Calculated properties

Task: estimate the HSE06 result for Zr on Ga's site next to interstitial O in β-Ga2O3 (C2/m) (charge 0, spin 1/2, on the Ga site with 6 O at a mean 2.00 Å, about C1 symmetry, nucleus: Ga with 6 O at 1.86 to 2.18 Å, 3.35 Å from the atom with the most spin) (remark: this charge is never the stable one).
Answer: quadrupole coupling eQVzz/h of ⁶⁹Ga -25.2 MHz, field-gradient asymmetry η 0.24, net spin on the atom (in its Voronoi cell) -0.002 electrons, net s spin on the atom (in its PAW sphere) -0.002 electrons, net p spin on the atom (in its PAW sphere) -0.002 electrons and net d spin on the atom (in its PAW sphere) 0.001 electrons

Q: What does r2SCAN+rVV10 give for In-doped layered hexagonal Zn₀.₆₇Mg₀.₃₃O with charge-compensating cation vacancies (In on 8.33%, vacancies on 4.17% of cation sites), layers held flat (zero pressure, one Zn₂₆Mg₁₆In₄O₄₈ SQS) (remark: not checked against measurements)?
A: The energy relative to the wurtzite phase is -9.0 meV per formula unit.

Q: What does ωB97M-V/SMD//B3LYP-D4 give for the transition state in the aqueous cleavage of the Si-O bond of Si(C(CH3)3)(CH3)2-OSiH3 (a cluster model of a silylated oxide or low-k film) by water (3 further explicit waters, in pure water, direct path with no adduct; at this point: Si-O forms, Si-O breaks and 4 H transfers)?
A: The Si-O Wiberg bond order (bond to the leaving group) is 0.10, the intrinsic atomic orbital charge on the central Si is 1.49 e, the intrinsic atomic orbital charge on the leaving O is -1.09 e and the Si-O Wiberg bond order (forming bond) is 0.49.

Task: estimate the HISS result for substitutional nitrogen on the oxygen site in rhombohedral LaAlO₃ (spin-polarized, total moment 1 μB at charge state 0 and 0 μB at charge state -1).
Answer: mass-weighted displacement ΔQ between the charge states (0/-1) 2.68 amu^½ Å and largest displacement of an atom between the charge states (0/-1) 0.12 Å